First-principles data

[RPBE//rev-vdW-DF2] Al(C2H5)F* → AlF* + C2H5* on Al-terminated NiAl(100) (remark: this method puts whole depositions too far uphill): reaction energy with each species adsorbed separately = -0.39 eV
[r2SCAN on HSE06 geometries] wurtzite aluminium nitride (space group P63mc, no. 186), substitutional Pt impurity at the Al site, charge 0, spin 3/2, about C3v symmetry, nucleus: N with 4 Al at 1.89 to 1.91 Å, 3.11 Å from the atom with the most spin (remark: in a test radical the isotropic part was over 25% off the all-electron value): ¹⁴N isotropic hyperfine coupling constant = 2.38 MHz, axial part b of the ¹⁴N hyperfine interaction (A∥ = a_iso + 2b) = 0.51 MHz
[hybrid DFT (HSE06)] wurtzite zinc(II) oxide, substitutional Ag impurity at the Zn site neighboring a substitutional S impurity at the O site, charge 0, spin 1/2, about C3v symmetry, nucleus: Zn with 4 O at 1.97 to 2.02 Å, 4.69 Å from the atom with the most spin: ⁶⁷Zn electric quadrupole coupling e²qQ/h = 6.74 MHz, quadrupole asymmetry parameter = 0.00, Voronoi spin population of the atom = 0.004 electrons, integrated s spin density inside the atomic PAW sphere = 0.001 electrons, p-orbital spin population in the atom's PAW sphere = 0.002 electrons, d-orbital spin population in the atom's PAW sphere = 0.001 electrons
[DFT (r2SCAN)] Co at the coincidence interface of Mo(110) with N-terminated wurtzite AlN(000-1), substituting on the most compressed Mo site, one solute atom per 0.84 nm², matched at 6:5 surface cells, rotated by 19.5°, AlN strained by 1.4% and -0.6% (remark: not checked against measurements; an idealized interface, with no sites tried inside the AlN): segregation energy ΔE_seg from a bulk Mo substitutional site (negative if bound) = -0.54 eV
[hybrid DFT (HSE06)] luzonite Ga3AlAs4 (space group P-43m), interstitial Ti, an ordered alloy (remark: a lower state may be missing; a further charge may be stable; this method missed its lab check): highest stable charge state = 2 e, lowest thermodynamically stable charge state = 0.00 e
[rev-vdW-DF2] Re3 cluster adsorbed on the clean (-111) surface of monoclinic HfO2, lowest form found, unreacted with the surface (remark: the same calculation in r2SCAN+rVV10 missed its lab check; rests on an intact structure that is metastable against reacting with the surface; the flat form isn't level): energy released per atom when isolated adatoms aggregate into the cluster (positive if exothermic) = 2.41 eV, energy cost of splitting off one atom as an isolated adatom = 4.01 eV, energy per metal atom referenced to the bulk phase of the metal = 3.48 eV, Eb/n relative to isolated gas-phase atoms (positive = bound) = 4.60 eV
[hybrid DFT (HSE06)] HfZrO4 (space group Pc), La on Hf's site next to interstitial H, polar orthorhombic phase, Hf and Zr in alternate (001) planes, charge +1, spin 1/2, about C1 symmetry, nucleus: Zr with 7 O at 2.01 to 2.35 Å, 2.11 Å from the atom with the most spin (remark: a lower, rearranged state exists; the isotropic part is numerically unsure by about 3 MHz; the isotropic part lacks core polarization): ⁹¹Zr principal hyperfine coupling constant of smallest magnitude = 13.1 MHz, intermediate-magnitude principal value of the ⁹¹Zr hyperfine tensor = 14.4 MHz, ⁹¹Zr principal hyperfine coupling constant of largest magnitude = 16.5 MHz
[hybrid DFT (HSE06)] 4H-SiC (space group P63mc), Ga on Si's site next to a vacancy of C, 4H polytype, charge 0, spin 1/2, on the hexagonal site of Si and the quasi-cubic site of C, about Cs symmetry, nucleus: Si with 4 C at 1.88 to 1.91 Å, 3.05 Å from the atom with the most spin (remark: the isotropic part lacks core polarization): ²⁹Si HFC Axx (principal value of smallest magnitude) = -18.9 MHz, ²⁹Si hyperfine parameter A2 (principal values ordered by magnitude) = -19.1 MHz, largest-magnitude principal value of the ²⁹Si hyperfine tensor = -26.4 MHz
[DFT (PBEsol)] S substituting for Ir at the coincidence interface of IrAl(110) with O-terminated α-quartz SiO2(0001), one solute atom per 1.27 nm², matched at 10:6 surface cells, rotated by 0°, SiO2 strained by 1.4% and -0.6% (remark: the same calculation in r2SCAN missed its lab check; an idealized interface, with no sites tried inside the SiO2; the partner has distorted; the fracture surfaces are metastable; the conductor would break within itself first; the bare oxygen-rich face may have a lower form): Rice-Wang change in cleavage work per impurity atom (negative when embrittling), impurity left on the IrAl side of the cleaved interface = -2.14 eV
[DFT (r2SCAN)] elemental silicon-I, substitutional Ge atom neighboring interstitial Si, net spin 1 μB at charge +1 and 0 μB at charge 0, in a metastable form at charge +1 (remark: it has rearranged away from the named sites; one charge is never the lowest (negative U)): total mass-weighted distortion ΔQ (+1/0) = 4.91 amu^½ Å, largest atom displacement on changing charge state, +1/0 = 0.65 Å
[G0W0@ωB97X-D3(BJ)//ωB97X-D3(BJ)] gaseous HfCl3(OPh), name: trichloro(phenoxo)hafnium (remark: not checked against measurements): vertical ionization energy from occupied level 19 (counted from the HOMO, degenerate levels as one) = 19.9 eV, vertical ionization energy from occupied level 20 (counted from the HOMO, degenerate levels as one) = 20.3 eV, vertical ionization energy from occupied level 21 (counted from the HOMO, degenerate levels as one) = 23.5 eV, vertical ionization energy from occupied level 22 (counted from the HOMO, degenerate levels as one) = 24.0 eV, vertical ionization energy from occupied level 23 (counted from the HOMO, degenerate levels as one) = 24.7 eV, vertical ionization energy from occupied level 24 (counted from the HOMO, degenerate levels as one) = 26.6 eV
[DD-RSH-CAM] α-bismuth(III) telluride, substitutional Ti impurity at the Bi site (remark: spin-orbit coupling matters here, and is left out; less sure for a partly filled d or f shell; a charge may not be stable; this method missed its lab check): ε(0/-) − Ev = 0.65 eV, Ec − ε(0/-) = 0.04 eV
[DFT (r2SCAN)] TiN (space group Fm-3m), dissolved Be, rich limits set by the pure elements or spontaneous vacancies, ignoring other compounds (remark: this method missed its lab check): equilibrium Ea for Ti-vacancy-assisted diffusion from the ground-state site, Ti-rich = 5.16 eV, Q (V_N mechanism, equilibrium, Ti-rich, from the most stable site) = 2.84 eV, Q (V_Ti mechanism, equilibrium, N-rich, from the most stable site) = 2.95 eV, equilibrium Ea for N-vacancy-assisted diffusion from the ground-state site, N-rich = 9.48 eV
[harmonic transition-state theory on rev-vdW-DF2] the reaction Hf(cyclo[CCHCHCHCH])(Cp)* → Hf(cyclo[CCHCHCHCH])* + (Cp)* on Hf/N-terminated HfN(100) (remark: this method missed its lab check on barriers; DFT didn't follow the whole path): log10 kf(200 °C) in s⁻¹ = -1.0, log10 kf(300 °C) in s⁻¹ = 1.4, log10 kf(400 °C) in s⁻¹ = 3.1
[ωB97X-D3(BJ)] gas-phase ligand-exchange TS for Mo(C2H5)Cl3 + Zn(C2H5)2 → Mo(C2H5)2Cl2 + Zn(C2H5)Cl, triplet path: d(Zn–Cl) of the forming bond = 2.62 Å, Mayer bond order of the forming Zn-Cl bond = 0.20
[DFT (PBEsol)] polar orthorhombic (Pca21) ZrO2 with Eu on 6.25% of the cation sites and compensating vacancies on 1.56% of the O sites, stress-free, one quasi-random Zr30Eu2O63 cell (remark: not checked against measurements): a = 5.263 Å, b-axis lattice constant = 5.078 Å, lattice parameter c = 5.114 Å
[LAK ΔSCF on r2SCAN geometries] amorphous oxide with a metal composition of In:Ga:Zn = 3:1:1, In atom (with a share of the trapped electrons; neighbours O at 2.06, 2.14 and 2.15 Å; nearest metal In at 2.80 Å; 5.17 Å from the defect) at interstitial H (charge -1; as a hydroxyl; nearest metals Zn at 2.3 Å, In at 2.4 Å, In at 2.5 Å, In at 3.0 Å and In at 3.2 Å) (remark: not checked against measurements; a learned potential made the glass; it may ionize in a larger cell; metals trap two of the electrons, and in HSE06 such forms are almost never as stable as charge +1; without the cell's charged background, about 0.2 eV higher per unit of positive charge): EB(In 3d) − ⟨EB(In 3d, defect-free film)⟩ = -0.58 eV
[ωB97M-V/C-PCM//B3LYP-D4] aqueous cleavage of the Si-O bond of Si(OH)F2-OH by two HF, 3 further explicit waters, etchant at 1 mol/L, its parts already together, an alternative to the lowest path found, associative path (remark: this method missed its lab check): Gibbs energy of activation at 25 °C taken as the largest increase from the reactants or any preceding minimum = 46.5 kJ mol⁻¹
[DFT (r2SCAN)] amorphous oxide with a metal composition of In:Ga:Zn = 2:1:3, O atom (bonded to 3 In and 1 Zn; 3.49 Å from the defect) at an O vacancy holding two H (charge +2; as one H on metal and a hydroxyl; the missing O was bonded to 4 In; nearest metals In at 2.2 Å, In at 2.2 Å, In at 2.5 Å, Zn at 3.0 Å and In at 3.1 Å) (remark: not checked against measurements; a learned potential made the glass; includes a lasting rearrangement of the glass; without the cell's charged background, about 0.2 eV higher per unit of positive charge; with the core hole its sign may differ): initial-state O 1s core-level binding energy shift relative to the O average in the defect-free film = -0.30 eV, initial-state O 1s core-level binding energy shift relative to the same atom in the defect-free structure = -0.11 eV
[DD-PBE0 on HSE06 geometries] α-aluminium oxide, substitutional C impurity at the O site neighboring a substitutional Ge impurity at the Al site, charge +1, spin 1, about C1 symmetry, nucleus: Al with 5 O at 1.84 to 1.97 Å and 1 C at 1.98 Å, 1.98 Å from the atom with the most spin: ²⁷Al quadrupolar coupling constant = -5.22 MHz, Voronoi spin population of the atom = 0.046 electrons
[ωB97M-V//ωB97X-D3(BJ)] the gas-phase ligand exchange Sc(Me-amd)Cp2 + SiH2Cl2 → ScCp2Cl + SiH2ClN(C(CH3)(NCH3))(CH3), Me-amd: N,N'-dimethylacetamidinate: Eckart tunneling correction factor for the highest transition state at 100 °C = 1, Eckart tunneling correction factor for the highest transition state at 200 °C = 1, Eckart tunneling correction factor for the highest transition state at 300 °C = 1, Eckart tunneling correction factor for the highest transition state at 400 °C = 1
[HSE06 ΔSCF on r2SCAN geometries] amorphous Ga2O3, Ga atom (neighbours O at 1.83, 1.92 and 1.96 Å; H at 1.51 Å; nearest metal Ga at 2.85 Å; 1.51 Å from the defect) at interstitial H (charge -1; as H on metal; nearest metals Ga at 1.5 Å, Ga at 2.4 Å, Ga at 3.1 Å, Ga at 3.2 Å and Ga at 3.3 Å) (remark: not checked against measurements; a learned potential made the glass; usually not the lowest form at this charge; without the cell's charged background, about 0.2 eV higher per unit of positive charge): EB(Ga 2p) − ⟨EB(Ga 2p, defect-free film)⟩ = -0.59 eV
[HISS] substitutional Cl at the O site in a-InGaZnO with In:Ga:Zn = 5:1:3, at an O site originally bonded to Zn at 2.10 Å, In at 2.10 Å, In at 2.12 Å, In at 2.33 Å, Fermi level at the conduction band minimum, against ½Cl2 and ½O2 (remark: a learned potential made the glass; not checked against measurements; one site in one model; includes a lasting rearrangement of the glass): ΔEf (charge +1) = 1.52 eV
[HSE06 on r2SCAN geometries] Tl-doped Si3Ge (P-4m2, 1.5×10²¹ cm⁻³, 4.17% of Si sites substituted), ordered alloy, periodic array of neutral dopants, site beside 2 Si and 2 Ge, at the undoped r2SCAN lattice, site symmetry mm2, no spin-orbit coupling (remark: not checked against measurements): calculated band gap of the pristine host = 0.905 eV